Calculated properties

We ran rev-vdW-DF2 on a 4-atom Pd cluster on hydroxylated monoclinic HfO2(-111), with 2.3 terminal OH and 2.3 bridging OH per nm² (no reaction with the surface) (remark: the same calculation in r2SCAN+rVV10 missed its lab check; may include a change of the surface itself) and found that its energy of the heaped or upright form less the flat-lying form is -0.49 eV. When a 5-atom Nb cluster on bare TiN(111), ending in Ti (unreacted with the surface) is calculated with RPBE (remark: the same calculation in r2SCAN+rVV10 missed its lab check; the slab's magnetism may be an artefact), the energy of the heaped or upright form less the flat-lying form is 0.86 eV. When a 2-atom Ag cluster on bare RuO2(110) (unreacted with the surface) is calculated with RPBE (remark: the same calculation in r2SCAN+rVV10 missed its lab check; the slab's magnetism may be an artefact), the energy of the heaped or upright form less the flat-lying form is 0.82 eV. When a 6-atom Mn cluster on Al(111) (unreacted with the surface) is calculated with RPBE (remark: the same calculation in r2SCAN+rVV10 missed its lab check; a larger cell may hold a lower, longer shape; rests on an intact structure that is metastable against reacting with the surface), the energy of the heaped or upright form less the flat-lying form is 0.25 eV. We ran r2SCAN+rVV10 on a supported W_4 cluster on bare RuAl(110) (no reaction with the surface) (remark: this method missed its lab check; the slab's magnetism may be an artefact) and found that its energy of the heaped or upright form less the flat-lying form is 1.20 eV. When 3-atom Re cluster on a free-standing MoS2 monolayer with 1/16 of the top-layer S atoms removed (no reaction with the surface) is calculated with r2SCAN+rVV10 (remark: this method missed its lab check; rests on an intact structure that is metastable against reacting with the surface; the flat form isn't level), the energy of the heaped or upright form less the flat-lying form is 0.30 eV. When a supported Re_6 cluster on bare GaN(10-10) (no reaction with the surface) is calculated with DFT-PBEsol (remark: the same calculation in r2SCAN+rVV10 missed its lab check; a larger cell may hold a lower, longer shape; rests on an intact structure that is metastable against reacting with the surface; the flat form isn't level), the energy of the heaped or upright form less the flat-lying form is 0.38 eV. We ran DFT-PBEsol on Nb_2 cluster on hydroxylated α-Al2O3(0001) with 15.3 bridging OH groups per nm² (no reaction with the surface) (remark: the same calculation in r2SCAN+rVV10 missed its lab check; may include a change of the surface itself; rests on an intact structure that is metastable against reacting with the surface) and found that its energy of the heaped or upright form less the flat-lying form is 0.50 eV.